| Formula | Space group | Theory | Result |
|---|---|---|---|
| Rb3NaTe2 | Ibam | r2SCAN+rVV10 | DOS effective mass md* of the conduction band 0.26 m_0; effective density of states in the conduction band at 300 K 3.4e+18 per cm³; splitting between the lowest and second-lowest conduction bands 1.11 eV; mh* 6.0 m_0; valence-band density-of-states effective mass 6.8 m_0; hole effective density of states (Nv) at 300 K 4.5e+20 per cm³ |
| orthorhombic CuPdSbSe3 | P212121 | r2SCAN | ⟨V_Bader⟩(Cu) 14.7 Å³; ⟨V_Bader⟩(Pd) 19.8 Å³; ⟨V_Bader⟩(Sb) 25.6 Å³; ⟨V_Bader⟩(Se) 25.8 Å³ |
| cubic YbAu | Pm-3m | r2SCAN | electronic density of states N(EF) with SO coupling 1.90 per eV per atom |
| orthorhombic Ra2PoF8 | Imm2 | r2SCAN | volume per atom 16.1 Å3/atom |
| monoclinic Sc2OSe2 | C2/m | r2SCAN + spin-orbit coupling | valence-band spin splitting 0.00 meV; k-linear spin-splitting coefficient of the valence band 0.00 eV Å; energy separation of the spin-split conduction bands 0.00 meV; CB spin-splitting coefficient α 0.00 eV Å |
| tetragonal Cu2InGa3 | P-4m2 | r2SCAN | CIELAB lightness 88; redness (a*) -3; CIE 1976 b* coordinate -6; CIELAB chroma C* 7 |
| triclinic HgAl2Te3S | P1 | r2SCAN+rVV10 | theoretical Eg^dir (with SOC) 1.45 eV |
| monoclinic Co4MnS8 | C2/m | r2SCAN | Bader partial charge averaged over Co sites 0.78 e; Bader partial charge averaged over Mn sites 1.29 e; Bader partial charge averaged over S sites -0.55 e |
| monoclinic WO2 | P21/c | r2SCAN+U | tungsten 5d occupation number per atom 3.6; centroid of the occupied W 5d PDOS (E_VBM = 0) -4.28 eV; oxygen 2p occupation number per atom 4.9; centroid of the occupied O 2p PDOS (E_VBM = 0) -5.28 eV |
| cubic Tl6MnCl8 | Fm-3m | r2SCAN+U+rVV10 | thallium 6s occupation number per atom 1.9; centroid of the occupied Tl 6s PDOS (E_VBM = 0) -3.50 eV; thallium 6p occupation number per atom 0.8; manganese 3d occupation number per atom 5.2; centroid of the occupied Mn 3d PDOS (E_VBM = 0) -2.96 eV; chlorine 3p occupation number per atom 5.5 |
| monoclinic Hf4Rh5Pt | C2/m | r2SCAN | bare conduction-electron plasma energy Ep 3.03 eV; smallest eigenvalue of the unscreened plasma frequency tensor 2.72 eV; total solar absorptance of an opaque surface 45 %; T_vis of a 10 nm film 22 %; hyperbolic bandwidth 0.00 eV; average interband ε₂ between 800 and 2500 nm 38 |
| cubic NbNi4Zn | F-43m | r2SCAN | 4d-projected local density of states at the Fermi level per eV per niobium atom 0.81; 3d-projected local density of states at the Fermi level per eV per nickel atom 0.65; 3d-projected local density of states at the Fermi level per eV per zinc atom 0.011 |
| Y2Cr4Zn3C3 | C2/c | r2SCAN | Bader partial charge averaged over Y sites 1.69 e; Bader partial charge averaged over Cr sites 0.91 e; Bader partial charge averaged over Zn sites -0.65 e; Bader partial charge averaged over C sites -1.70 e |
| tetragonal MoCrAl | I4mm | r2SCAN | antiferromagnetic transition temperature 1210 K; magnetic transition temperature (MFA) 1490 K; asymptotic Curie temperature 624 K; bandwidth of the spin-wave dispersion 959 meV; spin-wave velocity along the fastest direction 160 km/s |
| orthorhombic BaSrAuGe2Si | Fmmm | r2SCAN | 11 component of the elastic stiffness tensor in Voigt notation 142 GPa; 12 component of the elastic stiffness tensor in Voigt notation 24.4 GPa; 13 component of the elastic stiffness tensor in Voigt notation 40.3 GPa; 22 component of the elastic stiffness tensor in Voigt notation 94.2 GPa; 23 component of the elastic stiffness tensor in Voigt notation 21.9 GPa; 33 component of the elastic stiffness tensor in Voigt notation 141 GPa |
| Y2Au2GeSi | P3m1 | r2SCAN | 4d-projected local density of states at the Fermi level per eV per yttrium atom 0.50; 5d-projected local density of states at the Fermi level per eV per gold atom 0.045; 4s-projected local density of states at the Fermi level per eV per germanium atom 0.011; 4p-projected local density of states at the Fermi level per eV per germanium atom 0.099; 3p-projected local density of states at the Fermi level per eV per silicon atom 0.16 |